{"formula": "aqueous [In(C6H6O7)(H2O)4]⁺", "case": "pentagonal bipyramidal, singlet, ligand bound by 1 alcohol OH and 2 carboxyl O, protonated at carboxyl O and coordinated alcohol O; ligand, in any protonation state: citrate", "xc": "ωB97M-V/SMD//B3LYP-D4 with no outer waters", "Wiberg bond order, In–carboxyl O (minimum)": 0.35, "In–O(ligand carboxyl) Wiberg bond order (max.)": 0.41, "Wiberg bond order from In to the ligand's alcohol OH": 0.21, "smallest Wiberg bond order among the In–OH2 bonds": 0.26, "max. WBI(In–OH2)": 0.31}
{"formula": "clean RuAl(110) surface", "case": "Cl atom (bonded to Si) of intact adsorbed SiHCl3, adsorption density 1.00 nm⁻²", "xc": "PBEsol ΔSCF on r²SCAN+rVV10 geometries", "remark": "not checked against measurements; at best metastable, as a reacted form is lower; the hole is probably overscreened in this small cell; a charge-transfer final state, so the main line may lie higher", "Cl 2p3/2 binding energy shift relative to Cl bonded to Si in gas-phase SiHCl₃ (work function of the adsorbate-free surface added) [eV]": -1.17}
{"formula": "beta-Si3N4", "sg": "P63/m", "case": "Sb on N's site, charge +1, spin 1/2, on the N site with 3 Si at a mean 1.74 Å, about Cs symmetry, nucleus: Si with 4 N at 1.72 to 1.74 Å, 4.17 Å from the atom with the most spin, mean of 2 alike", "xc": "hybrid DFT (HSE06)", "remark": "this charge is never the stable one; the isotropic part lacks core polarization", "²⁹Si HFC A_xx (principal value of smallest magnitude) [MHz]": -8.44, "²⁹Si hyperfine parameter A_2 (principal values ordered by magnitude) [MHz]": -8.55, "²⁹Si HF tensor principal value A_ii (largest in magnitude) [MHz]": -11.5}
{"formula": "V2AlC", "sg": "P63/mmc", "case": "slip by 1/3[2-1-10] on (01-10), between atomic planes 0.83 Å apart", "xc": "LDA on r²SCAN geometries", "remark": "not checked against measurements", "unstable stacking energy, atoms relaxed laterally as well as along the fault normal [mJ/m²]": 2902}
{"formula": "reaction Ti(N(CH3)2)* + H* → Ti* + HN(CH3)2* on Si-terminated C49-TiSi2(021) (axes a < c < b)", "xc": "optB88-vdW//rev-vdW-DF2", "remark": "the same calculation in rev-vdW-DF2 missed its lab check", "ΔE‡ from the separately adsorbed reactants [eV]": 2.06}
{"formula": "half-monolayer (2×1) phase of O in triply coordinated sites on Mo(110)", "case": "O atom (bonded to H and C, and to 2 Mo of the surface) of intact adsorbed hexafluoroacetylacetone (enol), adsorption density 0.89 nm⁻²", "xc": "PBEsol ΔSCF on r²SCAN+rVV10 geometries", "remark": "its lab check passed, but had no case like this; at best metastable, as a reacted form is lower", "Fermi-referenced O 1s XPS binding energy calibrated to a single measured peak [eV]": 533.83}
{"formula": "amorphous InGaZnO4 (cooled at 270 K/ps)", "case": "O atom (of those within 4 Å) whose 1s level changes most at interstitial H (charge -1)", "xc": "LAK ΔSCF on r²SCAN geometries", "remark": "not checked against measurements; a learned potential made the glass; some sites aren't minima in HSE06; some sites include a lasting rearrangement of the glass; most sites probably have a lower form", "dispersion (1 s.d.) of oxygen 1s core-level shifts among 32 sites [eV]": 0.41}
{"formula": "SiC", "sg": "P63mc", "case": "Si vacancy at the C core of the Frank partial of vacancy type, 4H polytype, Burgers vector 1/4[0001], line along ⟨11-20⟩, fault plane (0001), lowest core structure found, one defect per 12.3 Å of line", "xc": "DFT (r2SCAN)", "remark": "not checked against measurements; a neighbour fills the vacancy at the core or in the bulk", "bulk defect level (-2/-3) above E_v [eV]": 2.33}
{"formula": "gas-phase reaction V(nPr)4 → V(nPr)3 + nPr", "xc": "ωB97M-V//PBE0-D3(BJ)", "bond dissociation enthalpy at 298 K [kJ/mol]": 183.7, "G(products) − G(reactants) at 298 K and 1 bar [kJ/mol]": 128, "G(products) − G(reactants) at 500 K and 1 bar [kJ/mol]": 87, "G(products) − G(reactants) at 700 K and 1 bar [kJ/mol]": 46}
{"formula": "B-substituted Al₀.₇₅Sc₀.₂₅N in the layered hexagonal phase, kept flat, with B at 8.33% cation-site occupancy", "case": "epitaxial constraint: wurtzite-phase (0001), biaxial strain +1%, single quasirandom configuration, Al₃₂Sc₁₂B₄N₄₈", "xc": "DFT (PBEsol)", "remark": "not checked against measurements", "a lattice parameter [Å]": 3.243, "lattice constant c [Å]": 4.478}
{"formula": "Al1 Ir1", "sg": "Pm3̄m", "case": "hafnium on an iridium site at an antiphase domain boundary lying on (110), R = 1/2[11̄1], after in-plane sliding away from the ideal structure", "xc": "DFT (r2SCAN)", "Q_Bader(Hf), site nearest the fault plane [e]": 1.28, "nearest-neighbour distance of Hf at the site closest to the fault plane [Å]": 2.716, "net atomic charge of Hf from Bader analysis, far from the fault [e]": 1.29, "Hf nearest-neighbour distance far from the fault plane [Å]": 2.716, "V_rel (far from the fault) [Å³]": 10.1}
{"formula": "a-SiO₂ with an OH site density of 4.1 sites/nm²", "case": "reaction Ru(tmm)(CO)3 → Ru(tmm)(CO)2* + CO (Ru(tmm)(CO)3 = tricarbonyl(trimethylenemethane)ruthenium) at a full inhibitor layer of acetic acid (bound by AcOH + OH* → C2H3O2* + H2O; 3.4 per nm²), A = 1.45 nm² per cell", "xc": "r²SCAN+rVV10", "remark": "not checked against measurements; one patch of a glass that a learned potential made; the slab has a lower form", "reaction energy with the products still adsorbed, referenced to the separated reactants [eV]": 0.91, "ΔE_rxn (separated reactants → separated products) [eV]": 1.19}
{"formula": "monoclinic hafnium(IV) oxide", "case": "Asᵢ, growth conditions chosen to minimise the dopant's formation energy, As chemical potential 0 eV referenced to the element", "xc": "r²SCAN with HSE06 band edges", "remark": "a lower state may be missing; not checked against measurements", "formation energy at the VBM for charge state +2 [eV]": 0.14, "formation energy at the VBM for charge state +1 [eV]": 2.31, "formation energy at the VBM for charge state 0 [eV]": 7.02, "formation energy at the VBM for charge state -1 [eV]": 10.53, "formation energy at the VBM for charge state -2 [eV]": 15.15, "formation energy at the VBM for charge state -3 [eV]": 19.15}
{"formula": "amorphous Al2O3 with 7.2 OH per nm²", "case": "Zn atom (in C2H5Zn; bonded to C, and to 3 O of the surface) of reacted ZnEt2 (split into C2H5Zn (on O) and C2H5 (on Al)), coverage 0.45 per nm²", "xc": "HSE06 ΔSCF on r²SCAN+rVV10 geometries", "remark": "not checked against measurements; one small patch, and a learned potential made the glass; the surface is metastable, as it has a lower form; other products may be lower", "core-level Zn 2p3/2 binding-energy shift (relative to Zn bonded to 2 C in gaseous ZnEt2) [eV]": -1.55}
{"formula": "amorphous 3:1:2 indium-gallium-zinc oxide", "case": "H atom (neighbours Ga at 1.68 Å (which has 4 O), In at 1.90 Å (5 O), Zn at 2.16 Å (4 O); nearest O at 2.41 and 2.44 Å) at interstitial H (charge -1; as H on metal; nearest metals Ga at 1.7 Å, In at 1.9 Å, Zn at 2.2 Å, Ga at 3.0 Å and In at 3.4 Å)", "xc": "LAK on r²SCAN geometries", "remark": "such values missed their lab check, which had only other elements; a learned potential made the glass; the structure isn't a minimum in HSE06; usually not the lowest form at this charge", "²H quadrupole coupling C_Q (eQV_zz/h) [MHz]": 0.079, "η_Q": 0.27}
{"formula": "MeSH adsorbed on W(110), with half a layer of O in threefold hollows (2×1)", "case": "non-dissociative adsorption, θ = 0.88 nm⁻²", "xc": "r²SCAN+rVV10", "remark": "at best metastable, as a reacted form is lower in r2SCAN+rVV10", "minimum S-W distance between adsorbate S and surface W [Å]": 2.45, "maximum change in S–H bond length upon adsorption [Å]": 0.020, "maximum change in C–H bond length upon adsorption [Å]": 0.002, "maximum change in S–C bond length upon adsorption [Å]": 0.001}